Calculated properties

| Compound | Symmetry | System | Method | Remark | Result |
|---|---|---|---|---|---|
| bare rutile SnO2(110) | - | ordered monolayer of the carboxylic acid C12H25NO2 (R-COOH → RCOO* + H*, R = 11-aminoundecyl, H* on a surface anion) | optB88-vdW on rev-vdW-DF2 geometries | not checked against measurements; sensitive to the slab's thickness; a small difference, which magnifies errors | reaction energy ΔE_r per molecule inserted into the monolayer (from 2.33 to 3.11 molecules/nm², negative if downhill) -3.2 eV |
| HfS2 (P-3m1) with P on 5.56% of the S sites (1.7×10²¹ cm⁻³) | - | layered bulk, neutral dopants in a periodic supercell, undoped r2SCAN+rVV10 lattice parameters, without SOC | HSE06 on r2SCAN+rVV10 geometries | not checked against measurements | total spin moment per impurity 1 Bohr magnetons; local spin moment m_P 0.31 Bohr magnetons; magnetic moment on the ligands of P 0.05 Bohr magnetons |
| a-In–Ga–Zn–O with cation ratio In:Ga:Zn = 3:2:1 | - | O atom (bonded to 1 Ga and 2 Zn at 1.80 to 1.95 Å), sample 6, generated by quenching, no defect introduced | DFT-r2SCAN | such values missed their lab check; a learned potential made the glass; the sign means little, as η is near 1 | ¹⁷O C_Q -4.18 MHz; asymmetry η_Q of the quadrupole coupling tensor 0.93 |
| reaction Ir(MeCp)(chd)* → Ir(chd)* + (MeCp)* on Ir(111) precovered with 5.6 CO per nm² | - | 1.61 nm² cell, chd: 1,3-cyclohexadiene | harmonic transition-state theory on optB88-vdW//rev-vdW-DF2 | the same calculation in rev-vdW-DF2 missed its lab check on clean surfaces' barriers; includes a transfer of charge that depends on the cell, and is probably overstated; DFT didn't follow the whole path | decadic logarithm of the forward rate coefficient in s⁻¹ at 200 °C 3.8; decadic logarithm of the forward rate coefficient in s⁻¹ at 300 °C 5.3; decadic logarithm of the forward rate coefficient in s⁻¹ at 400 °C 6.4 |
| orthorhombic MgZnO2 (Pmc2₁) doped with Nb at 3.12% of the Mg sites, i.e. 6.6×10²⁰ Nb per cm³ | - | ordered alloy, neutral dopants in a periodic supercell, undoped r2SCAN lattice parameters, without SOC | DFT-r2SCAN | not checked against measurements | calculated E_C − E_V of the undoped host 2.659 eV |
| gaseous WH3Br2 | - | - | ωB97M-V//ωB97X-D3(BJ) | - | 2S+1 (ground state) 2 |
| m-hafnia | - | complex formed by W on the Hf site and H in an interstitial position, net magnetization 2 μB (q = -1), 1 μB (q = -2), metastable geometry for q = -2 | DFT-r2SCAN | one charge would lose its carrier to a band | mass-weighted atomic displacement between the relaxed -1 and -2 charge states 3.38 amu^½ Å; largest shift in atomic position between the relaxed -1 and -2 charge states 0.29 Å |
| ScF3(100) at its fivefold site | - | reaction Sc(dmae)3* → Sc vacancy + Sc(dmae)3(g) (dmae = 2-dimethylaminoethoxide) at a top Sc atom (originally bonded to 5 F), 1.62 nm² cell | rev-vdW-DF2//r2SCAN+rVV10 | not checked against measurements; crowded by its periodic images; includes a rearrangement of the surface; the vacancy's form may be peculiar to r2SCAN+rVV10 | desorption energy of the etching product 6.20 eV |
| tungstenite (tungsten disulfide) | P63/mmc, No. 194 | Hf on the W site, chemical potentials referenced to the elemental phases | DFT-HSE06 | a hybrid suits this metal reservoir poorly; not checked against measurements | E_f(q = -2, E_F = E_VBM) 0.24 eV |
| amorphous InZnO_x (In/Zn = 1/2) | - | Zn atom (bonded to 4 O; to 3 O without the defect; 3.96 Å from the defect) at an O vacancy (charge 0; the missing O was bonded to 1 In and 3 Zn; nearest metals Zn at 1.7 Å, In at 2.4 Å, Zn at 2.4 Å, Zn at 2.7 Å and Zn at 3.0 Å) | LAK on r2SCAN geometries | such values missed their lab check; a learned potential made the glass | ⁶⁷Zn quadrupole coupling constant (C_Q) 19.5 MHz |
| gas-phase activation of HF by Rh(Me-amd)(CO) to give the oxidative addition product RhH(Me-amd)F(CO) | - | Me-amd: N,N'-dimethylacetamidinate | transition-state theory with Eckart tunneling on PBE0-D3(BJ)//ωB97X-D3(BJ) | the same calculation in ωB97M-V missed its lab check on rates; may be far slower at low pressure | log10 of the high-pressure-limit rate constant (cm³ molecule⁻¹ s⁻¹) at 100 °C -14.6; log10 of the high-pressure-limit rate constant (cm³ molecule⁻¹ s⁻¹) at 200 °C -14.4; log10 of the high-pressure-limit rate constant (cm³ molecule⁻¹ s⁻¹) at 300 °C -14.1; log10 of the high-pressure-limit rate constant (cm³ molecule⁻¹ s⁻¹) at 400 °C -14.0 |
| polar orthorhombic (Pca21) ZrO2 with N on 3.12% of the anion sites and compensating vacancies on 1.56% of the O sites | - | (111) film, biaxial strain of -2%, Zr32O61N2 cell, homogeneous reversal via Pbcm in which oxygen passes through the cation planes | DFT-PBEsol | the same calculation in r2SCAN+rVV10 missed its lab check; real films switch at far lower fields | E_c,int from the path's maximum slope, forward direction 15.2 MV/cm; backward-switching intrinsic E_c, from the steepest gradient of the energy–polarization path 15.5 MV/cm |
| reaction SiH3N(CH3)2* → SiH2N(CH3)2* + H* on Si-terminated NbSi2(10-12) precovered with 7.8 CH3 per nm² | - | cell cross-section 1.53 nm^2 | rev-vdW-DF2 | this method missed its lab check on clean surfaces' barriers; the surface itself rearranges; may include a further rebuilding of the surface; getting through the layer probably has a higher barrier | activation energy (E_a) relative to the adsorbed reactant state 0.41 eV; transition-state level on the energy profile, with the gas-phase reactant as zero 0.05 eV |
| O vacancy with added H near the HfO2/Si(001) interface | - | 6.5 Å deep in a-HfO2 from interface 1 (top (001) surface of Si) | DFT-r2SCAN | one site in one model; not checked against measurements | E_b(H) at constant q = +1 (vs. free H atom, E_b > 0 means bound) 3.75 eV; E_bind (isolated H atom reference, E_F = E_CBM(Si), > 0 if bound) 3.75 eV |
| 5-atom Mg cluster on the clean buckled-dimer Ge(100)-p(2×2) surface | - | unreacted adsorbed state | r2SCAN+rVV10 | this method missed its lab check; an atom lies within the surface; may include a change of the surface itself; a larger cell may hold a lower, longer shape; the flat form isn't level | E_upright/heaped − E_flat 0.80 eV |
| one adsorbed Au atom on an Ni(100) substrate | - | - | RPBE | - | closest Ni separation at the diffusion saddle point (lowest-barrier hop) 2.50 Å; adatom height at the transition state of the easiest hop, relative to the clean surface's outermost atom 2.12 Å; Bader charge at the transition state for the most favourable hop -0.30 e; abs(μ_spin) on the adatom (Hirshfeld, easiest-hop saddle) 0.05 Bohr magnetons |
| Al(Me-amd)I2 on the Al-terminated NiAl(100) surface | - | Me-amd: N,N'-dimethylacetamidinate | RPBE//rev-vdW-DF2 | the same calculation in rev-vdW-DF2 missed its lab check; a bond is so stretched that an adsorbate may be little more than its pieces | surface binding energy of the adsorbate, E_b (negative if bound) -1.42 eV; formation energy E_f with respect to solid aluminum and gaseous CH4, NH3, HI and H2 0.80 eV |
| bare W(110) surface | - | band of the Mo-O stretch of O bonded to Mo and W (one mode per cell) at the reacting site after the step MoOCl4 → MoOCl3* + Cl*, supercell cross-section 1.1 nm² | r2SCAN+rVV10 | the product may have lower forms | mean length of the bonds involved in the stretch 1.969 Å; longitudinal Cartesian force constant between the bonded atoms 9.3 eV/Å² |
| amorphous InZnO_x (In/Zn = 1/3) | - | Zn atom (neighbours O at 1.95, 1.97 and 1.97 Å; H at 1.70 Å; nearest metal Zn at 2.66 Å; 1.7 Å from the defect) at an O vacancy with one H 2.4 Å away (charge -1; as H on metal; the missing O was bonded to 1 In and 3 Zn; the metals nearest to the vacant site are In at 1.7 Å, Zn at 1.8 Å, Zn at 2.0 Å, Zn at 2.3 Å and In at 3.3 Å) | r2SCAN ΔSCF | not checked against measurements; a learned potential made the glass; it may ionize in a larger cell; metals trap two of the electrons, and in HSE06 such forms are almost never as stable as charge +1; without the cell's charged background, about 0.2 eV higher per unit of positive charge | Zn 2p chemical shift in binding energy, referenced to the average of all Zn sites in the defect-free film -0.29 eV |
| one Sc atom filling a single Si vacancy in the uppermost plane of the Ni/Si-terminated NiSi (010) facet | - | shortest axis b, longest axis c | r2SCAN+rVV10 on rescaled rev-vdW-DF2 geometries | the same calculation in rev-vdW-DF2 missed its lab check on pure metals | reaction energy ΔE for host + Sc(s) → Sc-substituted host + Si(s) -1.11 eV; solute segregation energy (zero at the corresponding site 5.0 Å deep, negative where this site is more stable) -1.46 eV |
| MoBr4* + Si* → MoBr3* + SiBr* on Mo(110) (10.7 Si/nm² precoverage) | - | cell cross-section 1.12 nm^2 | harmonic transition-state theory on r2SCAN+rVV10//rev-vdW-DF2 | the same calculation in rev-vdW-DF2 missed its lab check on clean surfaces' barriers; an adsorbed state may be short-lived; may be too fast, as any rise to the separated fragments isn't counted | log₁₀(k_1/s⁻¹), forward step, per site with θ = 1 for each adsorbed reactant, T = 200 °C 8.5; log₁₀(k_1/s⁻¹), forward step, per site with θ = 1 for each adsorbed reactant, T = 300 °C 9.2; log₁₀(k_1/s⁻¹), forward step, per site with θ = 1 for each adsorbed reactant, T = 400 °C 9.6 |
| hydroxylated wurtzite ZnO(0001), with 5.6 bridging OH per nm² | - | N atom (bonded to 3 H, and to Zn of the surface; donating 2 H bonds to O) of intact adsorbed NH3, coverage 0.92 per nm² | r2SCAN ΔSCF on r2SCAN+rVV10 geometries | not checked against measurements; the slab has an unscreened polarization field; a bond of the surface opens | N 1s core-level shift with respect to N bound to 3 H atoms in gaseous NH3 -2.83 eV; ΔBE_initial(N 1s) vs. N bonded to 3 H in NH3(g) -0.49 eV; final-state contribution to the N 1s core-level shift relative to N bonded to 3 H in gas-phase NH3 -2.34 eV |
| amorphous In-Zn oxide (In:Zn = 1:5) | - | Zn atom (bonded to 4 O at 1.93 to 2.03 Å), defect-free, quenched sample 6 | HSE06 on r2SCAN geometries | such values missed their lab check; a learned potential made the glass | ⁶⁷Zn quadrupole coupling constant (C_Q) 12.6 MHz |
| the gas-phase protolysis InF3 + (CH3)3CNH2 → In((CH3)3CNH)F2 + HF | - | - | collision-limit rate theory on r2SCAN-D4//ωB97X-D3(BJ) | the same calculation in ωB97M-V missed its lab check on rates; no saddle was found, and the real rate may be far lower; the pair may be trapped as a complex | upper bound on log10(k_∞/cm³ molecule⁻¹ s⁻¹) at 100 °C -13.0; upper bound on log10(k_∞/cm³ molecule⁻¹ s⁻¹) at 200 °C -12.5; upper bound on log10(k_∞/cm³ molecule⁻¹ s⁻¹) at 300 °C -12.1; upper bound on log10(k_∞/cm³ molecule⁻¹ s⁻¹) at 400 °C -11.8 |
| α-cristobalite SiO2(101) with a single-silanol density of 4.9 nm⁻² | - | band of the rock of CH3 bonded to C (mixed with the rock of CH2 bonded to C and O; the highest in wavenumber of 3 such; one mode per cell) at the reacting site after the step O-H* + SiMe3(OEt) → O-SiMe2(OEt)* + CH4, supercell cross-section 1.6 nm² | r2SCAN+rVV10 | such values missed their lab check in r2SCAN+rVV10; the product may have lower forms | ω_harm 1173 1/cm |
| 4H-silicon carbide | - | complex formed by O on the C site and a C-site vacancy, hk configuration on the C sublattice, M = 0 μB (q = 0) and 1 μB (q = -1), metastable geometry in the 0 charge state | DD-r2SCAN | such barriers missed their lab check, and real ones can be far lower | Marcus activation energy for electron capture by the defect in charge state 0 0.00 eV |
| a-Co65Mo35 | - | MQ model, ferromagnetic initialisation, without lattice vibrations, both spin channels conducting in parallel | PBEsol + Kubo-Greenwood | this method missed its lab check on glasses; spin mixing could raise it; a learned potential made the glass | residual (temperature-independent) part of the resistivity 110 micro-ohm cm |
| reaction Co(iPr-amd)2(g) + 2/3 Si3H8(g) → CoSi2(s) + 4 CH3CCH(g) + 2 CH3CN(g) + 26/3 H2(g) + N2(g) | - | iPr-amd: N,N'-diisopropylacetamidinate | rev-vdW-DF2 | this method missed its lab check, putting depositions too far uphill | reaction energy from total electronic energies 10.67 eV; ΔG_rxn (200 °C, each gas at 1 bar) -0.90 eV; ΔG_rxn (300 °C, each gas at 1 bar) -2.89 eV; ΔG_rxn (400 °C, each gas at 1 bar) -4.89 eV |
| amorphous In2O3 | - | O atom (bonded to 4 In at 2.11 to 2.43 Å), sample 7, generated by quenching, no defect introduced | DFT-r2SCAN | such values missed their lab check; a learned potential made the glass | ¹⁷O C_Q -2.20 MHz; asymmetry η_Q of the quadrupole coupling tensor 0.69 |
| fluorite calcium fluoride | - | interstitial Ge diffusion, path: the lowest for long-range travel, charge 0 | DFT-HSE06 | not checked against measurements | lowest principal component of the activation elastic dipole tensor, transition state minus the orientation average of the ground state (positive if the crystal expands) -5.5 eV; ΔP_2 (ΔP_1 ≤ ΔP_2 ≤ ΔP_3), principal values of the saddle-point elastic dipole minus the orientation-averaged ground-state dipole, positive = expansive -3.2 eV; ΔP_max, largest principal elastic dipole of the transition state after subtracting the orientation-averaged ground-state dipole (positive for dilatation of the crystal) 8.7 eV |
| amorphous InGaO_x (In/Ga = 2/1) | - | O atom (bonded to 2 In and 1 Ga; 3.96 Å from the defect) at an O vacancy (charge 0; the missing O was bonded to 2 In and 1 Ga; nearest metals In at 1.7 Å, In at 1.9 Å, Ga at 2.0 Å, In at 3.6 Å and In at 3.8 Å) | DFT-r2SCAN | such values missed their lab check; a learned potential made the glass | ¹⁷O C_Q 5.02 MHz; asymmetry η_Q of the quadrupole coupling tensor 0.10 |
| wurtzite gallium nitride | P63mc, No. 186 | complex formed by F on the N site and Sn on the Ga site, most stable geometry for each charge state | DFT-HSE06 | the pair may not be bound; its two charges lie on unlike sites or axes; not checked against measurements | transition level ε(3+/1+) measured from the VBM 1.27 eV; rate of change with pressure of E_T − E_V for the (+3/+1) level -12 meV/GPa; pressure derivative of the (+3/+1) level depth below the conduction-band minimum 50 meV/GPa |